Computed values

With PBEsol on HSE06 geometries, we obtain for zinc at a substitutional site in c-Si (charge 0, spin 1, about C3v symmetry, nucleus: Zn with 4 Si at 2.34 to 2.45 Å, part of the defect and with the most spin) (remark: the ground state is unsure; sensitive to the k-mesh) a ∫(ρ↑ − ρ↓) dV over the atom's Voronoi cell of 0.173 electrons.